First-principles data

r2SCAN gives calcium orthostannate (Ca2SnO4) in Cmce (remark: has imaginary modes) a largest imaginary phonon frequency of -141 cm^-1 and an upper limit of the phonon spectrum of 754 cm^-1.
r2SCAN gives TiPd2 in I4/mmm (remark: has imaginary modes) a largest imaginary phonon frequency of -12 cm^-1 and an upper limit of the phonon spectrum of 295 cm^-1.
r2SCAN+rVV10 predicts that Sr4N2Te in Cmcm (remark: has imaginary modes) has a largest imaginary phonon frequency of -45 cm^-1, an upper limit of the phonon spectrum of 444 cm^-1 and a zone-center wavenumber νLO of the highest longitudinal mode of 444 cm^-1.
r2SCAN gives CaGa2O(BO3)2 in R32 (remark: has imaginary modes) a largest imaginary phonon frequency of -57 cm^-1, an upper limit of the phonon spectrum of 1386 cm^-1 and a zone-center wavenumber νLO of the highest longitudinal mode of 1386 cm^-1.
r2SCAN predicts that MgSn(SO4)3 in R3c (remark: has imaginary modes) has a largest imaginary phonon frequency of -76 cm^-1 and an upper limit of the phonon spectrum of 1382 cm^-1.
r2SCAN gives Zn4InAs3 in R-3m (remark: has imaginary modes) a largest imaginary phonon frequency of -43 cm^-1 and an upper limit of the phonon spectrum of 230 cm^-1.
r2SCAN+rVV10 gives Mg(ClO2)2·6H2O in P42/nmc (remark: has imaginary modes) a largest imaginary phonon frequency of -67 cm^-1, an upper limit of the phonon spectrum of 3626 cm^-1 and a zone-center wavenumber νLO of the highest longitudinal mode of 3616 cm^-1.
r2SCAN+rVV10 predicts that tin ditelluride (SnTe2) in Pbca (remark: has imaginary modes) has a largest imaginary phonon frequency of -13 cm^-1.
r2SCAN+U predicts that Ca2MgFeO6 in C2/m (remark: has imaginary modes) has a largest imaginary phonon frequency of -93 cm^-1.
r2SCAN predicts that Ba(IO3)2·H2O in C2/c (remark: has imaginary modes) has a largest imaginary phonon frequency of -30 cm^-1, an upper limit of the phonon spectrum of 3600 cm^-1 and a zone-center wavenumber νLO of the highest longitudinal mode of 3600 cm^-1.
r2SCAN gives TbIr2B2 in Fddd (remark: has imaginary modes) a largest imaginary phonon frequency of -10 cm^-1 and an upper limit of the phonon spectrum of 836 cm^-1.
r2SCAN+U gives Bi2CoTiO6 in P21/c (remark: has imaginary modes) a largest imaginary phonon frequency of -39 cm^-1 and an upper limit of the phonon spectrum of 654 cm^-1.
r2SCAN+U predicts that Sr6Co3ScO12 in P1 (remark: has imaginary modes) has a largest imaginary phonon frequency of -78 cm^-1, an upper limit of the phonon spectrum of 624 cm^-1 and a zone-center wavenumber νLO of the highest longitudinal mode of 620 cm^-1.
r2SCAN+rVV10 predicts that ordered Ag2Se0.5S0.5 in I41md (remark: has imaginary modes) has a largest imaginary phonon frequency of -41 cm^-1, an upper limit of the phonon spectrum of 366 cm^-1 and a zone-center wavenumber νLO of the highest longitudinal mode of 366 cm^-1.
r2SCAN+U gives ZnV2O4 in Cm (remark: has imaginary modes) a largest imaginary phonon frequency of -64 cm^-1, an upper limit of the phonon spectrum of 701 cm^-1 and a zone-center wavenumber νLO of the highest longitudinal mode of 697 cm^-1.